Simulation summary

hexagonal AlHf4C2Se (P-6m2, #187), (11-20) surface plane, 8.3 Å thick film | r²SCAN+SOC (remark: doubtful: it includes the strain energy of another functional's geometry) | surface energy: 2.21 J/m2
orthorhombic Ga2Ta4N (Pbam, #55), (100) surface plane, 10.8 Å thick film | rev-vdW-DF2 (remark: doubtful: it includes the strain energy of another functional's geometry) | surface energy: 2.86 J/m2
orthorhombic CoTi3 (Imm2, #44), (100) surface plane, 4.3 Å thick film | DFT (r2SCAN) (remark: doubtful: it includes the strain energy of another functional's geometry) | surface energy: 2.16 J/m2
tetragonal AgLaMgSi2 (I-4m2, #119), (100) surface plane, 6.4 Å thick film | DFT (r2SCAN) | surface energy: 1.28 J/m2
orthorhombic In6TiSc5 (Immm, #71), (001) surface plane, 13.3 Å thick film | SOGGA (remark: doubtful: it includes the strain energy of another functional's geometry) | surface energy: 1.15 J/m2
tetragonal Cu2EuSi2 (I4/mmm, #139), (100) surface plane, 4.0 Å thick film | PET-OMat-S (machine-learned potential) | surface energy: 1.19 J/m2
Cs2RuO2Cl4 (I4/mmm), (100) surface, 10.9 Å film | PET-MAD-S 1.6 (machine-learned potential) | surface energy: 0.14 J/m2
rhombohedral NiTe (R3m, #160), (11-20) surface plane, 10.3 Å thick film | PET-OMat-S (machine-learned potential) | surface energy: 0.43 J/m2
cubic ZnIr2Hf (Fm-3m, #225), (110) surface plane, 8.8 Å thick film | vdW-DF3-opt2 (remark: doubtful: it includes the strain energy of another functional's geometry) | surface energy: 2.27 J/m2
RhCu5 (P4/mmm), (110) surface, 3.7 Å film | r²SCAN+rVV10 | surface energy: 2.17 J/m2
cubic PdRhScMg (F-43m, #216), (110) surface plane, 6.7 Å thick film | optB86b-vdW (remark: doubtful: it includes the strain energy of another functional's geometry) | surface energy: 1.60 J/m2
orthorhombic CoNbB2 (Pnma, #62), (010) surface plane, 7.9 Å thick film | DFT-PBEsol | surface energy: 3.59 J/m2
orthorhombic Au3Zr (Pmmn, #59), (100) surface plane, 9.6 Å thick film | EAM (force field) | surface energy: 0.99 J/m2
orthorhombic HgCu2GeS2Se2 (Fmm2, #42), (110) surface plane, 14.0 Å thick film | DFT (LDA) (remark: doubtful: it includes the strain energy of another functional's geometry) | surface energy: 0.75 J/m2
monoclinic NbBa2Li3N4 (C2/c, #15), (001) surface plane, 4.8 Å thick film | r²SCAN+SOC (remark: doubtful: it includes the strain energy of another functional's geometry) | surface energy: 0.82 J/m2
monoclinic InZnBa (C2/m, #12), (010) surface plane, 5.0 Å thick film | DFT (LDA) (remark: doubtful: it includes the strain energy of another functional's geometry) | surface energy: 0.85 J/m2
Mg2Au3Bi (P4/mmm), (101) surface, 15.8 Å film | rVV10 (remark: doubtful: it includes the strain energy of another functional's geometry) | surface energy: 1.03 J/m2
Ba2PtAs2 (C2/m), (010) surface, 8.5 Å film | DFT-PBEsol | surface energy: 0.77 J/m2
monoclinic GaCuV2 (P2_1/m, #11), (010) surface plane, 6.2 Å thick film | PET-MAD-S 1.6 (machine-learned potential) | surface energy: 2.09 J/m2
trigonal Mg5CaP4 (P-3m1, #164), (11-20) surface plane, 4.2 Å thick film | BEEF-vdW | surface energy: 0.85 J/m2
TaAl (P63/mmc), (11-20) surface, 8.7 Å film | EAM (force field) | surface energy: 1.60 J/m2
monoclinic Ag3KTe2 (C2/m, #12), (110) surface plane, 8.6 Å thick film | PBEsol+D3 (remark: doubtful: it includes the strain energy of another functional's geometry) | surface energy: 0.58 J/m2
tetragonal Sn5SSe4 (I4/mmm, #139), (001) surface plane, 14.8 Å thick film | DFT (r2SCAN) | surface energy: 0.20 J/m2
ZnAl4As4Se (R3m), (11-20) surface, 4.0 Å film | DFT (r2SCAN) | surface energy: 0.62 J/m2
orthorhombic Pb3SeTe2 (Pmmn, #59), (010) surface plane, 6.4 Å thick film | SG4 (remark: doubtful: it includes the strain energy of another functional's geometry) | surface energy: 0.14 J/m2
monoclinic BiSnCuSe3 (P2_1/m, #11), (001) surface plane, 8.8 Å thick film | BEEF-vdW (remark: doubtful: it includes the strain energy of another functional's geometry) | surface energy: 0.21 J/m2
monoclinic Pd8NbTi2 (C2/m, #12), (001) surface plane, 6.0 Å thick film | DFT (r2SCAN) | surface energy: 1.89 J/m2
RhNiP (P4/nmm), (100) surface, 6.9 Å film | MACE-MPA-0 (machine-learned potential) | surface energy: 1.59 J/m2
AuAg5 (P-62m), (10-10) surface, 8.6 Å film | GAM (remark: doubtful: it includes the strain energy of another functional's geometry) | surface energy: 0.72 J/m2
orthorhombic MnTlCl3 (Pnma, #62), (010) surface plane, 7.5 Å thick film | DFT (r2SCAN) | surface energy: 0.22 J/m2
monoclinic W8Nb2Ta (C2/m, #12), (001) surface plane, 20.6 Å thick film | DFT (r2SCAN) | surface energy: 3.68 J/m2
hexagonal RuTaGe (P-6m2, #187), (11-20) surface plane, 6.4 Å thick film | DFT (r2SCAN) | surface energy: 2.33 J/m2